According to DFT (PBEsol), HgMoNi2 (P4/mmm) has a mean density of states in a window of roughly ±0.4 eV centred on E_F of 0.751 states/eV per atom, a G_Hill of 68.91 GPa, a Hill-averaged Young's modulus of 184.2 GPa, a second-order elastic constant C11 of 312.5 GPa, a second-order elastic constant C12 of 127.2 GPa and a second-order elastic constant C13 of 150.0 GPa.
According to r2SCAN meta-GGA, HfY2C3 (C2/m) has a mean density of states in a window of roughly ±0.4 eV centred on E_F of 0.593 states/eV per atom.
At the DFT (PBEsol) level, a neutral vacancy on the Ge sublattice (V_{Ge}) in IrYGe (Pnma) (24-atom cell) shows a mean density of states in a window of roughly ±0.4 eV centred on E_F of 0.515 states/eV per atom.
At the r2SCAN+D3(BJ) level, TaHfSe (P4/nmm) shows a mean density of states in a window of roughly ±0.4 eV centred on E_F of 0.519 states/eV per atom.
At the DFT-LDA level, a F-for-O substitution (F_{O}) in Bi3Se3O (P6_3/m) (1 in 4) (remark: doubtful) shows a mean density of states in a window of roughly ±0.4 eV centred on E_F of 0.388 states/eV per atom.
At the r2SCAN meta-GGA level, a Sb-for-Al substitution (Sb_{Al}) in MnAl (manganese aluminum) (Pm-3m) (1 in 16) shows a mean density of states in a window of roughly ±0.4 eV centred on E_F of 0.536 states/eV per atom, a spin polarization P close to the Fermi level of -44.53 %, a net spin magnetization integrated over the cell of 52.15 Bohr magnetons and a highest spin magnetic moment among all atomic sites of 3.377 Bohr magnetons.
According to r2SCAN meta-GGA, Sn substituting for In in Pt7In (Fm-3m) (1 in 4) has a mean density of states in a window of roughly ±0.4 eV centred on E_F of 0.982 states/eV per atom.
According to HSE12s, a neutral vacancy on the Au sublattice (V_{Au}) in AuPt2Mg3 (P4/mmm) (54-atom cell) (remark: doubtful) has a mean density of states in a window of roughly ±0.4 eV centred on E_F of 0.213 states/eV per atom.